Q: What does r2SCAN give for Mg4Pt2AlSi (magnesium platinum aluminum silicide) (space group P-6m2, no. 187)?
A: The Fermi-level DOS projected onto Pt 5d orbitals (per eV per Pt atom) is 0.10, the Fermi-level DOS projected onto Al 3p orbitals (per eV per Al atom) is 0.33 and the Fermi-level DOS projected onto Si 3p orbitals (per eV per Si atom) is 0.27.